formula & space group & theory & result & experiment \\
\hline
BaSbTe$_{3}$ & P2$_{1}$2$_{1}$2$_{1}$, #19 & r²SCAN+rVV10 shifted to the HSE06 gap & refractive index n$_{a}$ at 589 nm 3.73; real part of the refractive index for E ∥ b at 589 nm 4.14; index of refraction for c-polarized light (589 nm) 3.86 & - \\
Bi2GeSe4 & R3m & r²SCAN+rVV10 shifted to the HSE06 gap & n$_{⊥c}$ (λ = 589 nm) 5.51; index of refraction for c-polarized light (589 nm) 5.26 & - \\
NaY(PO4)F & C2/m & r²SCAN shifted to the HSE06 gap & principal refractive index at 589 nm (46° from a) 1.64; real part of the refractive index for E ∥ b at 589 nm 1.65; refractive index at 589 nm at 30° to the c axis 1.67 & - \\
C$_{14}$H$_{13}$N$_{3}$O$_{3}$ & Cc, #9 & r²SCAN+rVV10 shifted to the HSE06 gap & refractive index at 589 nm at 17° to the c axis 1.63; real part of the refractive index for E ∥ b at 589 nm 2.10; principal refractive index at 589 nm (43° from a) 2.50 & - \\
Ca$_{3}$Al$_{2}$TiO$_{8}$ & P2$_{1}$, #4 & r²SCAN shifted to the HSE06 gap & refractive index at 589 nm at 15° to the c axis 1.91; real part of the refractive index for E ∥ b at 589 nm 1.94; principal refractive index at 589 nm (14° from a) 1.95 & - \\
Mg14FeVO16 & P4/mmm & r²SCAN+U shifted to the HSE06 gap & n$_{⊥c}$ (λ = 589 nm) 1.76; index of refraction for c-polarized light (589 nm) 1.78 & - \\
(NH$_{4}$)$_{2}$CrCl$_{5}$·H$_{2}$O & Pnma, #62 & r²SCAN+U+rVV10 shifted to the HSE06 gap & refractive index n$_{a}$ at 589 nm 1.75; real part of the refractive index for E ∥ b at 589 nm 1.79; index of refraction for c-polarized light (589 nm) 1.78 & - \\
La$_{3}$YbO$_{4}$Se$_{3}$ & Amm2, #38 & r²SCAN shifted to the HSE06 gap & refractive index n$_{a}$ at 589 nm 2.15; real part of the refractive index for E ∥ b at 589 nm 2.00; index of refraction for c-polarized light (589 nm) 1.80 & - \\
KP$_{4}$N$_{7}$ & Pnma, #62 & r²SCAN shifted to the HSE06 gap & refractive index n$_{a}$ at 589 nm 1.96; real part of the refractive index for E ∥ b at 589 nm 1.99; index of refraction for c-polarized light (589 nm) 1.95 & - \\
MnOSe & Pnma, #62 & r²SCAN+rVV10 shifted to the HSE06 gap & refractive index n$_{a}$ at 589 nm 4.17; real part of the refractive index for E ∥ b at 589 nm 5.65; index of refraction for c-polarized light (589 nm) 3.52 & - \\
NaCaBiBr6 & P-31c & r²SCAN+rVV10 shifted to the HSE06 gap & n$_{⊥c}$ (λ = 589 nm) 2.08; index of refraction for c-polarized light (589 nm) 2.05 & - \\
Rb2Cr2O7 & C2/c & r²SCAN shifted to the HSE06 gap & principal refractive index at 589 nm (32° from a) 1.89; real part of the refractive index for E ∥ b at 589 nm 1.94; refractive index at 589 nm at 30° to the c axis 1.98 & Rb2Cr2O7 (phase not stated): refractive index = 1.824 (at 589 nm, greatest principal value) \\
NaMgBr$_{3}$ & P$\bar{6}$c2, #188 & r²SCAN+rVV10 shifted to the HSE06 gap & n$_{⊥c}$ (λ = 589 nm) 1.80; index of refraction for c-polarized light (589 nm) 1.82 & - \\
USc₂Cs₂S₆ & C2/m & r²SCAN+rVV10 shifted to the HSE06 gap & refractive index along c* at a wavelength of 589 nm 2.09; principal refractive index at 589 nm (23° from a) 2.28; n (λ = 589 nm, E at 23° to b) 2.30 & - \\
Dy$_{2}$ReO$_{5}$ & I4/m, #87 & r²SCAN shifted to the HSE06 gap & n$_{⊥c}$ (λ = 589 nm) 2.49; index of refraction for c-polarized light (589 nm) 2.68 & - \\
Cs$_{2}$NiCrSe$_{4}$ & C2/c, #15 & r²SCAN+rVV10 shifted to the HSE06 gap & principal refractive index at 589 nm (52° from a) 2.51; refractive index at 589 nm at 25° to the c axis 2.97; real part of the refractive index for E ∥ b at 589 nm 4.20 & - \\